Ti on Ga's site next to interstitial H in beta-Ga2O3 (C2/m) (charge +1, at a 6-fold site of Ga, C1 symmetry) was studied in RPBE at r²SCAN's lattice, where its d(H–O) at the defect equals 0.998 angstrom and its H...O separation between the hydrogen of the defect and the closest acceptor it points towards equals 1.754 angstrom.